We ran r²SCAN on InAuHf in F-43m (-1% biaxial strain in the (001) plane) and found that its calculated density is 12.41 g/cm³, its mean distance to the closest neighbouring atom is 2.772 Å, its minimum first-shell coordination distance d_min of Au is 2.772 Å, its longest Au–X distance (X = first-shell neighbor) is 2.772 Å and its strain perpendicular to the (001) plane is 1.053 %.